First-principles data

- CaMg5Se6 [C2/m], (010) surface, 11.7 Å film: HSE06 hybrid DFT IP 5.68 eV
- Mg2HgZnTe4 [P3m1], (11-20) surface, 9.0 Å film: HSE06 hybrid DFT IP 5.94 eV
- RbCrVCl6 [P312], (11-20) surface, 9.3 Å film: DFT-LDA IP 4.92 eV
- SmOF [Pnma], (001) surface, 6.8 Å film: DFT (PBEsol) IP 4.64 eV
- RbLiCl2(100) surface [P4/nmm, no. 129], 7.1 Å slab: WC IP 6.11 eV
- Y2NiF8 [C2/m], (001) surface, 8.6 Å film: HSE06 hybrid DFT IP 7.85 eV
- Mo2SSeTe2 [Cm, no. 8], ultrathin sheet, 3L: SCAN+rVV10 (remark: doubtful) IP 5.26 eV
- CdHg2Zn2Te5(100) surface [I-4m2, no. 119], 8.9 Å slab: vdW-DF3-opt2 IP 5.17 eV
- HfSnS4, substitutional phosphorus on the sulfur site (next to 1 Hf and 2 Sn) in a sheet, 6.25% P doping: r2SCAN meta-GGA (remark: doubtful) IP 6.79 eV
- Cd2HgSeTe2(010) surface [Cmc2_1, no. 36], 11.7 Å slab: DFT (PBEsol) IP 5.28 eV
- CaInO2Cl(100) surface [C2/m, no. 12], 21.6 Å slab: vdW-DF-cx IP 6.43 eV
- CuBiS2(11-20) surface [R-3m, no. 166], 10.4 Å slab: WC IP 4.86 eV
- tin disulfide (SnS2), ultrathin sheet: rSCAN IP 7.18 eV
- CdSn2Te3 [I4/mmm], (100) surface, 8.8 Å film: r2SCAN meta-GGA IP 4.70 eV
- RbLi2F3 [I4/mmm], (100) surface, 7.7 Å film: WC IP 6.76 eV
- Pd2GeO6, neutral oxygen vacancy defect (next to 3 Pd) in a sheet, 27-site supercell: LAK (remark: doubtful) IP 8.00 eV
- K2AgVS4(010) surface [Fddd, no. 70], 6.4 Å slab: HISS IP 5.62 eV
- lithium peroxide (LiO) [Pnma, no. 62], (001) surface, 6.2 Å slab: r²SCAN+rVV10 IP 4.06 eV
- scheelite-type potassium pertechnetate(001) surface [I4_1/a, no. 88], 6.3 Å slab: r2SCAN meta-GGA IP 7.87 eV
- BaSr3Sb2O [I4mm], (100) surface, 9.9 Å film: HISS IP 2.76 eV
- barium magnesium fluoride (BaMgF4) [Cmc2_1, no. 36], (010) surface, 21.9 Å slab: BEEF-vdW IP 8.22 eV
- magnesium cyanamide (MgCN2) [I-42d, no. 122], (110) surface, 15.8 Å slab: HSE06 hybrid DFT (remark: doubtful: the cells may differ in a second way, such as a distortion that only some of them made, so their differences needn't come from the stated change) IP 7.18 eV
- Mg2Cd3S4Se(11-20) surface [R3m, no. 160], 8.2 Å slab: DFT-LDA IP 6.05 eV
- Cu2GeO3 [Cc], (010) surface, 15.9 Å film: HSE06 hybrid DFT (remark: doubtful: the cells may differ in a second way, such as a distortion that only some of them made, so their differences needn't come from the stated change) IP 6.27 eV
- CuCd2GaS4(010) surface [Cm, no. 8], 7.8 Å slab: r2SCAN meta-GGA IP 5.23 eV
- germanium monoxide (GeO) [Imm2, no. 44], ultrathin sheet, 2L: rVV10 IP 5.65 eV
- YCr2O6(10-11) surface [P-31m, no. 162], 12.7 Å slab: r2SCAN meta-GGA IP 5.49 eV
- wurtsalt ZnZrN2(11-20) surface, 6.5 Å slab: DFT-LDA IP 4.80 eV
- Cd3ZnS3Te(010) surface [Cm, no. 8], 8.3 Å slab: DFT-LDA IP 6.01 eV
- Al3B2As5(11-20) surface [R3m, no. 160], 7.5 Å slab: r²SCAN+D3(BJ)-ATM IP 5.38 eV
- YHOSe(010) surface [P2_1/m, no. 11], 13.8 Å slab: DFT (PBEsol) IP 4.87 eV
- Rb5H3Cl2 [C2/m], (010) surface, 4.3 Å film: HSE06 hybrid DFT (remark: doubtful: the cells may differ in a second way, such as a distortion that only some of them made, so their differences needn't come from the stated change) IP 4.42 eV